Task: estimate the HSE06 hybrid DFT result for the (010) surface of TiAg2Cu3Al4 (Cm) (6.2 Å film).
Answer: N(E) within ~0.2 eV of EF 0.252 states/eV per atom

Q: What does r2SCAN+SOC give for the (100) surface of InRh2La2 (P4/mbm) (11.4 Å film)?
A: The specific surface energy is 1.05 J/m^2.

Task: estimate the HSE06 hybrid DFT result for the (100) surface of AuPd (Pmma) (7.0 Å film).
Answer: calculated E_gap 0.00 eV

Q: What does HSE12s give for a slab cut parallel to the (100) plane of VCaO3 (about 8 Å thick, with S for the outermost O)?
A: The maximum local spin moment is 1.536 μ_B.

Q: What does rVV10 give for Ta4Se5S3 (Cm)?
A: The bulk modulus K is 42 GPa.

Task: estimate the DFT-LDA result for a neutral Au vacancy (site 2 of 5) in Zn3AgAu12 (P4/mmm) (32-atom cell).
Answer: N(E) within ~0.4 eV of EF 0.280 states/eV per atom

Q: What does r2SCAN meta-GGA give for a neutral Zn-on-Cu antisite defect in ZnCuScMg (F-43m) (32-atom cell)?
A: The N(E) within ~0.4 eV of EF is 0.445 states/eV per atom.

Task: estimate the PET-OMAD-S (machine-learned potential) result for LiAg3Cl4 (I-42m).
Answer: Voigt–Reuss–Hill shear modulus 3.19 GPa, polycrystalline Young's modulus (Hill) 9.26 GPa, second-order elastic constant C11 36.11 GPa, second-order elastic constant C12 32.23 GPa, second-order elastic constant C13 31.09 GPa and second-order elastic constant C33 34.74 GPa

Task: estimate the HISS result for the (010) surface of RuCs4O4 (C2/m) (13.2 Å film).
Answer: E_vac − E_VBM 4.45 eV

Task: estimate the WC result for the (100) surface of MoNb3CN2 (Immm) (6.5 Å film).
Answer: WF 3.20 eV

Q: What does r2SCAN+SOC give for the (010) surface of VCsCl6 (C2/m) (13.8 Å film) (remark: doubtful: it includes the strain energy of another functional's geometry)?
A: The specific surface energy is 0.05 J/m^2.

Task: estimate the optPBE-vdW result for a neutral Mg-on-Pt antisite defect in SnPt2MgSr (I-4m2) (25-atom cell).
Answer: N(E) within ~0.4 eV of EF 0.483 states/eV per atom

Task: estimate the DFT (PBEsol) result for ZnPdYGe2 (I-4m2).
Answer: N(E) within ~0.4 eV of EF 0.222 states/eV per atom

Task: estimate the DFT (PBEsol) result for the (010) surface of ordered Sb2Se1.5Te1.5 (Immm) (6.0 Å film).
Answer: mean nearest-neighbour distance 2.776 Å, z_max − z_min of the slab's atomic positions 3.843 Å and smallest interatomic separation 2.592 Å

Q: What does B3PW91 give for a neutral As-on-Sb antisite defect (site 1 of 2) in ordered InAs0.25Sb0.75 (I-42m) (32-atom cell)?
A: The calculated largest Eg near the Fermi energy is 0.382 eV and the calculated HOMO-LUMO gap is 0.382 eV.

Task: estimate the optPBE-vdW result for the (110) surface of Al2PdPt2Zr3Mg (Amm2) (6.9 Å film) (remark: doubtful: it includes the strain energy of another functional's geometry).
Answer: specific surface energy 1.79 J/m^2

Q: What does PBE0 give for substitutional I on the Br site (4-fold site) in CsBr3 (Pnma) (1 in 24)?
A: The calculated largest Eg near the Fermi energy is 4.116 eV and the calculated HOMO-LUMO gap is 4.116 eV.

Task: estimate the r2SCAN meta-GGA result for substitutional Se on the O site in Al2MgO4 spinel (Fd-3m) (12.5% Se).
Answer: calculated largest Eg near the Fermi energy 3.013 eV and calculated HOMO-LUMO gap 3.013 eV

Task: estimate the DFT (PBEsol) result for substitutional Cr on the Ti site (3-fold site) in Ti3C2Si (P6_3/mmc) (1 in 24).
Answer: N(E) within ~0.4 eV of EF 0.348 states/eV per atom

Task: estimate the SevenNet-0 (machine-learned potential) result for Re substituting for Sb in Cu3SbSe4 (I-42m) (1 in 4).
Answer: substitution energy E_sub 0.66 eV

Q: What does DFT-LDA give for Cd substituting for In in ZrRhNiIn (F-43m) (1 in 8) (remark: doubtful: it includes the strain energy of another functional's geometry)?
A: The substitution energy E_sub is 0.37 eV.

Q: What does r2SCAN+SOC give for the (010) surface of IrSi (P21/c) (15.9 Å film) (remark: doubtful: it includes the strain energy of another functional's geometry)?
A: The specific surface energy is 2.19 J/m^2.

Q: What does r2SCAN meta-GGA give for the (101) surface of FeTa5 (P4/mmm) (6.0 Å film)?
A: The mean nearest-neighbour distance is 2.658 Å, the z_max − z_min of the slab's atomic positions is 5.075 Å and the smallest interatomic separation is 2.526 Å.

Q: What does vdW-DF2 give for a neutral Se-on-Bi antisite defect (6-fold site) in laitakarite (Bi4Se2S) (28-atom cell)?
A: The N(E) within ~0.4 eV of EF is 0.203 states/eV per atom.

Task: estimate the vdW-DF3-opt1 result for the (101) surface of La2BaO2 (I4/mmm) (4.1 Å film).
Answer: N(E) within ~0.2 eV of EF 0.816 states/eV per atom

Q: What does r2SCAN+SOC give for ordered In0.2Ga0.8As0.2Sb0.8 (Imm2) (remark: doubtful: it includes the strain energy of another functional's geometry)?
A: The ΔHf is -0.26 eV/atom.

Q: What does r2SCAN meta-GGA give for Cd2Hg3Se2S3 (Cm)?
A: The volume is 27.3 A^3/atom.

Task: estimate the DFT (PBEsol) result for the (100) surface of SnCu2Ca2 (C2/c) (14.1 Å film).
Answer: WF 2.59 eV

Q: What does GAM give for Pb4SnTe5 (I4/mmm) (remark: doubtful: it includes the strain energy of another functional's geometry)?
A: The ΔHf is -0.23 eV/atom.

Task: estimate the HISS result for the (010) surface of SrWO4 (P2/c) (17.3 Å film) (remark: doubtful: it includes the strain energy of another functional's geometry).
Answer: specific surface energy 0.49 J/m^2

Q: What does r2SCAN meta-GGA give for Nb6SnS8 (P-3)?
A: The N(E) within ~0.4 eV of EF is 0.230 states/eV per atom.

Task: estimate the HSE12 result for the (10-10) surface of Al3Ga2PtSc3 (P-62m) (5.8 Å film).
Answer: WF 3.79 eV